1. In₄Al₃GaSe₄Te₄, free-standing 2D crystal: PET-OMAD-S (machine-learned potential) (remark: doubtful: the cell and its end members may not have kept one structure) enthalpy of mixing from the two-dimensional end members InGaSeTe and InAlSeTe of the same structure type -2.419 meV/atom